First-principles data

Q: What does GGA-PBEsol give for Ca2Zn2SiGa (space group P-6m2)?
A: The density is 4.197 g/cm3, the mean NN distance is 2.696 Å, the lattice parameter a is 4.298 Å, the lattice parameter c is 7.634 Å and the average nearest-neighbor distance at the 3-coordinate Ga site is 2.482 Å.